DFT-HSE06 predicts that Sr2SiS4 (space group P2_1/m, No. 11) (remark: without LO-TO splitting) has a highest-frequency Γ mode without LO–TO splitting of 554 1/cm.
r²SCANh gives rock-salt YN (remark: without LO-TO splitting) a highest-frequency Γ mode without LO–TO splitting of 202 1/cm.